First-principles data

## vapor-phase oxidative addition (OA) step Pt(CH2CHCH2)2 + SiH4 → PtH(CH2CHCH2)2(SiH3)
PBE0-D3(BJ)//ωB97X-D3(BJ) results
remark: the same calculation in ωB97M-V missed its lab check on transition metals' reaction enthalpies
ΔrH(298 K): -18.2 kJ mol⁻¹

## gas-phase oxidative addition Rh(hfac)(CO)2 + HI → RhH(hfac)I(CO)2, hfac: hexafluoroacetylacetonate
ωB97M-V//ωB97X-D3(BJ) results
remark: this method missed its lab check on transition metals' reaction enthalpies
ΔrH(298 K): -16.7 kJ mol⁻¹
ΔG_rxn (100 °C, 1 bar): 38.8 kJ mol⁻¹
ΔG_rxn (200 °C, 1 bar): 54.2 kJ mol⁻¹
ΔG_rxn (300 °C, 1 bar): 69.7 kJ mol⁻¹
ΔG_rxn (400 °C, 1 bar): 85.1 kJ mol⁻¹

## gas-phase formation of WH4(O) and AlH2Cl from WH3(O)Cl and AlH3 via ligand exchange
PW6B95-D3(BJ)//ωB97X-D3(BJ) results
remark: not checked against measurements
ΔrH(298 K): 33.3 kJ mol⁻¹

## the gas-phase abstraction ScCp2Cl + H → ScCp2 + HCl
r2SCAN-D4//ωB97X-D3(BJ) results
remark: the same calculation in ωB97M-V missed its lab check on transition metals' reaction enthalpies
ΔrH(298 K): 62.1 kJ mol⁻¹

## gas-phase redistribution reaction AlH(C2H5)2 + AlH3 → 2 AlH2(C2H5)
PBE0-D3(BJ)//ωB97X-D3(BJ) results
remark: not checked against measurements
ΔrH(298 K): -0.3 kJ mol⁻¹

## gas-phase reaction SiH2I2 + CH3CH2OH → SiHI2OCH2CH3 + H2
r2SCAN-D4//ωB97X-D3(BJ) results
ΔrH(298 K): -107.8 kJ mol⁻¹

## the gas-phase protolysis WO(NH2)2Cl2 + NH3 → WO(NH2)3Cl + HCl
ωB97M-V//ωB97X-D3(BJ) results
remark: this method missed its lab check on transition metals' reaction enthalpies
ΔrH(298 K): 24.1 kJ mol⁻¹
ΔG_rxn (100 °C, 1 bar): 29.2 kJ mol⁻¹
ΔG_rxn (200 °C, 1 bar): 30.0 kJ mol⁻¹
ΔG_rxn (300 °C, 1 bar): 30.6 kJ mol⁻¹
ΔG_rxn (400 °C, 1 bar): 30.9 kJ mol⁻¹

## gas-phase formation of SiH2(CH3)2 and SiH3CH3 from SiH(CH3)3 and SiH4 via ligand exchange
r2SCAN-D4//ωB97X-D3(BJ) results
remark: not checked against measurements
ΔrH(298 K): 4.3 kJ mol⁻¹

## SiBr4 + GeH2 → GeH2BrSiBr3 (insertion, gas phase)
ωB97M-V//ωB97X-D3(BJ) results
ΔrH(298 K): -165.8 kJ mol⁻¹
ΔG_rxn (100 °C, 1 bar): -112.5 kJ mol⁻¹
ΔG_rxn (200 °C, 1 bar): -97.3 kJ mol⁻¹
ΔG_rxn (300 °C, 1 bar): -82.1 kJ mol⁻¹
ΔG_rxn (400 °C, 1 bar): -66.9 kJ mol⁻¹

## gas-phase reaction MoO2(acac)2 + cyclo[NHSiH2NHSiH2] → MoO(cyclo[NSiH2NHSiH2])(acac)2(OH), second reactant: a molecular model of a silazane ring of two Si; surface modeled: silicon nitride; acac: acetylacetonate
PW6B95-D3(BJ)//ωB97X-D3(BJ) (ωB97X-V for some structures) results
remark: not checked against measurements; a structure keeps a stray imaginary mode
ΔrH(298 K): 14.4 kJ mol⁻¹

## bimolecular gas-phase addition step H2S + WO2Cl2 → WO(OH)(SH)Cl2
PBE0-D3(BJ)//ωB97X-D3(BJ) results
remark: not checked against measurements
ΔrH(298 K): -22.1 kJ mol⁻¹

## gas-phase protolysis MgCp2 + HCOOH → Mg(HCOO)Cp + CpH
CCSD(T)//ωB97X-D3(BJ) results
ΔrH(298 K): -57.0 kJ mol⁻¹

## gas-phase reaction HfCp2Cl2 + cyclo[NHSiH2NHSiH2] → Hf(NHSiH2NHSiH2(cyclo[CHCHCHCHCH]))CpCl2, second reactant: a molecular model of a silazane ring of two Si; surface modeled: silicon nitride
PBE0-D3(BJ)//ωB97X-D3(BJ) results
remark: not checked against measurements; the new group bends back onto the metal, which a surface may not allow; a structure keeps a stray imaginary mode
ΔrH(298 K): -28.8 kJ mol⁻¹

## gas-phase silylation Sc(Me-amd)Cp2 + SiH4 → Sc(SiH3)Cp2 + HMe-amd, HMe-amd: N,N'-dimethylacetamidine, Me-amd: N,N'-dimethylacetamidinate
PBE0-D3(BJ)//ωB97X-D3(BJ) results
remark: not checked against measurements
ΔrH(298 K): 165.7 kJ mol⁻¹

## the gas-phase protolysis RhH2F4 + H2 → RhH3F3 + HF
ωB97M-V//ωB97X-D3(BJ) results
remark: this method missed its lab check on transition metals' reaction enthalpies; a species has a lower, rearranged form; a species is a high-lying quartet, not what would really form
ΔrH(298 K): -157.7 kJ mol⁻¹
ΔG_rxn (100 °C, 1 bar): -168.3 kJ mol⁻¹
ΔG_rxn (200 °C, 1 bar): -170.6 kJ mol⁻¹
ΔG_rxn (300 °C, 1 bar): -172.7 kJ mol⁻¹
ΔG_rxn (400 °C, 1 bar): -174.5 kJ mol⁻¹

## gas-phase reaction CH3CH2NH2 → C2H5 + NH2
CCSD(T)//PBE0-D3(BJ) results
remark: not checked against measurements
ΔrH(298 K): 351.8 kJ mol⁻¹